Simulation summary

K₂PdO₃ (P6₃/mcm) / r²SCAN shifted to the HSE06 gap / real part of the refractive index at 589 nm with the electric field perpendicular to c: 2.11 / index of refraction along c at a wavelength of 589 nm: 2.54
RbAgZrTe₂S (P2₁/m) / r²SCAN+rVV10 shifted to the HSE06 gap / refractive index for 589 nm light polarised at an angle of 28° to the a-axis: 3.16 / refractive index at 589 nm at 50° to the c axis: 3.50 / refractive index nb at 589 nm: 3.86